Calculated properties

BiCaO3 [C2/c] | r²SCAN | elastic constant (C11): 208 GPa | elastic constant (C12): 80.9 GPa | elastic constant (C13): 94.0 GPa | elastic constant (C22): 193 GPa | elastic constant (C23): 92.1 GPa | elastic constant (C33): 157 GPa
Ca4N4Ti [P-1] | r²SCAN | elastic constant (C45): -2.7 GPa | elastic constant (C46): 7.2 GPa | elastic constant (C56): 1.5 GPa
AlCo2Hf2 [Immm] | r²SCAN | elastic constant (C11): 241 GPa | elastic constant (C12): 108 GPa | elastic constant (C13): 138 GPa | elastic constant (C22): 299 GPa | elastic constant (C23): 71.5 GPa | elastic constant (C33): 250 GPa
Pd9CuAu2 [P4/mmm] | r²SCAN | elastic constant (C11): 210 GPa | elastic constant (C12): 155 GPa | elastic constant (C13): 158 GPa | elastic constant (C33): 211 GPa | elastic constant (C44): 73.7 GPa | elastic constant (C66): 72.4 GPa
MgO3Zn2 [Imm2] | r²SCAN | elastic constant (C11): 224 GPa | elastic constant (C12): 75.4 GPa | elastic constant (C13): 127 GPa | elastic constant (C22): 220 GPa | elastic constant (C23): 127 GPa | elastic constant (C33): 166 GPa
GaN3Zr4 [P63/mmc] | r²SCAN | elastic constant (C11): 352 GPa | elastic constant (C12): 121 GPa | elastic constant (C13): 122 GPa | elastic constant (C33): 313 GPa | elastic constant (C44): 136 GPa
Cs8In2O7 [P21/c] | r2SCAN+rVV10 | elastic constant (C46): -2.5 GPa
Y2Cu(SO4)2(TeO3)2 [P-1] | r²SCAN | elastic constant (C45): 6.4 GPa | elastic constant (C46): -3.5 GPa | elastic constant (C56): 2.1 GPa
C12H32N2O20P4Sn6 [P-1] | r2SCAN+rVV10 | elastic constant (C11): 39.8 GPa | elastic constant (C12): 18.4 GPa | elastic constant (C13): 15.4 GPa | elastic constant (C22): 53.1 GPa | elastic constant (C23): 21.4 GPa | elastic constant (C33): 35.1 GPa
F7SrV [P21/m] | r²SCAN | elastic constant (C11): 82.4 GPa | elastic constant (C12): 34.9 GPa | elastic constant (C13): 34.2 GPa | elastic constant (C22): 105 GPa | elastic constant (C23): 44.7 GPa | elastic constant (C33): 107 GPa
BaAu2SiSeS3 [P1] | r2SCAN+rVV10 | elastic constant (C45): -0.5 GPa | elastic constant (C46): -0.2 GPa | elastic constant (C56): 2.5 GPa
CsPPbS4 [Pnma] | r2SCAN+rVV10 | elastic constant (C11): 40.8 GPa | elastic constant (C12): 13.9 GPa | elastic constant (C13): 16.2 GPa | elastic constant (C22): 50.0 GPa | elastic constant (C23): 7.5 GPa | elastic constant (C33): 25.6 GPa
Au2BiCa3 [P-3m1] | r²SCAN | elastic constant (C11): 80.8 GPa | elastic constant (C12): 35.2 GPa | elastic constant (C13): 32.8 GPa | elastic constant (C33): 42.6 GPa | elastic constant (C44): 23.4 GPa | elastic constant (C14): -2.0 GPa
Ti3Te5 [P-1] | r2SCAN+rVV10 | elastic constant (C45): -1.1 GPa | elastic constant (C46): -3.7 GPa | elastic constant (C56): -1.0 GPa
Bi2S4Sn [R-3m] | r2SCAN+rVV10 | elastic constant (C11): 94.6 GPa | elastic constant (C12): 27.9 GPa | elastic constant (C13): 22.6 GPa | elastic constant (C33): 42.1 GPa | elastic constant (C44): 21.3 GPa | elastic constant (C14): 10.6 GPa
Pd4Al3Ge [R3] | r²SCAN | elastic constant (C11): 251 GPa | elastic constant (C12): 109 GPa | elastic constant (C13): 117 GPa | elastic constant (C33): 264 GPa | elastic constant (C44): 69.7 GPa | elastic constant (C14): 7.4 GPa
MoCoAs2 [P63/mmc] | r²SCAN | elastic constant (C11): 272 GPa | elastic constant (C12): 106 GPa | elastic constant (C13): 119 GPa | elastic constant (C33): 316 GPa | elastic constant (C44): 143 GPa
C2H6ClCuSe [P21/c] | r2SCAN+rVV10 | elastic constant (C11): 19.1 GPa | elastic constant (C12): 14.1 GPa | elastic constant (C13): 11.1 GPa | elastic constant (C22): 27.0 GPa | elastic constant (C23): 9.4 GPa | elastic constant (C33): 29.8 GPa
In2Y3Zn [P-3m1] | r²SCAN | elastic constant (C11): 122 GPa | elastic constant (C12): 42.1 GPa | elastic constant (C13): 28.5 GPa | elastic constant (C33): 134 GPa | elastic constant (C44): 28.0 GPa | elastic constant (C14): -18.7 GPa
Mn9Nb2Y [C2/m] | r²SCAN | elastic constant (C46): 1.7 GPa
CoO8S2 [P1] | r2SCAN+U | elastic constant (C11): 48.1 GPa | elastic constant (C12): 18.1 GPa | elastic constant (C13): 30.2 GPa | elastic constant (C22): 44.5 GPa | elastic constant (C23): 25.9 GPa | elastic constant (C33): 54.4 GPa
CdCoHo4 [F-43m] | r²SCAN | elastic constant (C11): 96.5 GPa | elastic constant (C12): 45.4 GPa | elastic constant (C44): 27.9 GPa
BiIrLa3O [P21/m] | r2SCAN+rVV10 | elastic constant (C46): 2.8 GPa
BiCaO6Y2 [R3] | r²SCAN | elastic constant (C11): 220 GPa | elastic constant (C12): 112 GPa | elastic constant (C13): 80.7 GPa | elastic constant (C33): 145 GPa | elastic constant (C44): 56.2 GPa | elastic constant (C14): 2.9 GPa